First-principles data

Compound & Symmetry & Theory & Phonon cutoff energy [meV] \\
\hline
BaBi3 & Pm-3m & PBEsol with spin–orbit coupling & 14 \\
tetragonal BaIn$_{4}$ & #139 & r²SCAN & 21 \\
anti-NiAs-type RhB & - & r²SCAN & 83 \\
tetragonal MgPd$_{6}$Bi & #123 & PBEsol with spin–orbit coupling & 32 \\
orthorhombic Sc$_{4}$As$_{3}$S & #65 & r²SCAN & 36 \\
L12 NbRh$_{3}$ & - & r²SCAN & 32 \\
hexagonal Nb$_{4}$GaSnC$_{2}$ & #187 & PBEsol with spin–orbit coupling & 81 \\
Ta6RhIr & Pm-3 & r²SCAN & 34 \\
Sc3Ge2S & Immm & r²SCAN & 35 \\
tetragonal Y$_{2}$Cu$_{2}$In & #127 & r²SCAN & 24 \\
Y2PdPt3Al2 & P3m1 & PBEsol with spin–orbit coupling & 39 \\
NbCuSi2 & P4/nmm & r²SCAN & 54 \\